In<sub>3</sub>GaP<sub>4</sub> [#8], (010)-oriented surface, film thickness 6.1 Å by GGA-PBEsol → surface energy 0.75 J/m2
Zn3SSeTe [P3m1], (11-20) surface, 6.1 Å film by GGA-PBEsol (remark: doubtful: it includes the strain energy of another functional's geometry) → surface energy 0.36 J/m2
NaO<sub>3</sub>Br [#198], (001)-oriented surface, film thickness 10.0 Å by MACE-MPA-0 (machine-learned potential) → surface energy 0.21 J/m2
BaCdPF [#129], (100)-oriented surface, film thickness 13.1 Å by r²SCAN → surface energy 0.73 J/m2
Ta<sub>2</sub>NbP<sub>3</sub> [#189], (10-10)-oriented surface, film thickness 4.9 Å by r²SCAN → surface energy 2.47 J/m2
Ga3AlAs2Sb2 [P3m1], (11-20) surface, 4.2 Å film by SevenNet-0+D3(BJ) (machine-learned potential) → surface energy 0.56 J/m2
rock-salt YSb [Fm-3m], (001) surface, 15.5 Å film by PET-OMAD-S (machine-learned potential) → surface energy 0.62 J/m2
rock-salt NaH, (001)-oriented surface, film thickness 21.6 Å by GGA-PBEsol → surface energy 0.24 J/m2
W<sub>2</sub>Co<sub>2</sub>CSe [#31], (100)-oriented surface, film thickness 7.6 Å by GGA-PBEsol → surface energy 1.56 J/m2
Cs<sub>4</sub>PBr [#166], (11-20)-oriented surface, film thickness 15.6 Å by r²SCAN (remark: doubtful: it includes the strain energy of another functional's geometry) → surface energy 0.15 J/m2
MgAg<sub>2</sub>Al [#225], (110)-oriented surface, film thickness 9.2 Å by rev-vdW-DF2 (remark: doubtful: it includes the strain energy of another functional's geometry) → surface energy 0.99 J/m2
HfTiN [#65], (100)-oriented surface, film thickness 13.9 Å by GGA-PBEsol → surface energy 2.30 J/m2
Cd<sub>2</sub>SeTe [#156], (11-20)-oriented surface, film thickness 6.7 Å by LDA (remark: doubtful: it includes the strain energy of another functional's geometry) → surface energy 0.40 J/m2
TiW<sub>2</sub> [#12], (110)-oriented surface, film thickness 7.8 Å by PET-OMat-S (machine-learned potential) → surface energy 2.81 J/m2
PdIr [#166], (10-11)-oriented surface, film thickness 4.7 Å by GGA-PBE (remark: doubtful: it includes the strain energy of another functional's geometry) → surface energy 1.97 J/m2
AuCu3-type YIn<sub>3</sub> [#221], (111)-oriented surface, film thickness 10.7 Å by PET-OMAD-S (machine-learned potential) → surface energy 0.77 J/m2
Al5InSb6 [P31m], (10-10) surface, 6.5 Å film by LDA → surface energy 0.65 J/m2
Ti<sub>3</sub>MoN<sub>2</sub> [#44], (010)-oriented surface, film thickness 4.2 Å by PET-OMat-S (machine-learned potential) → surface energy 1.78 J/m2
TiSi [Cmmm], (010) surface, 16.4 Å film by SevenNet-l3i5 (machine-learned potential) → surface energy 1.22 J/m2
fluorite-type CoSi<sub>2</sub>, (111)-oriented surface, film thickness 9.3 Å by GGA-PBEsol (remark: doubtful: it includes the strain energy of another functional's geometry) → surface energy 1.82 J/m2
CoFe [#67], (001)-oriented surface, film thickness 7.9 Å by PW91 (remark: doubtful: it includes the strain energy of another functional's geometry) → surface energy 2.49 J/m2
Na<sub>2</sub>Au<sub>2</sub>TeSe [#38], (010)-oriented surface, film thickness 7.0 Å by MACE-MPA-0 (machine-learned potential) (remark: doubtful) → surface energy 0.22 J/m2
Ga2AlAsSb2 [P3m1], (11-20) surface, 8.6 Å film by GGA-PBE → surface energy 0.46 J/m2
chalcopyrite CuGaSe<sub>2</sub>, (110)-oriented surface, film thickness 11.9 Å by WC → surface energy 0.46 J/m2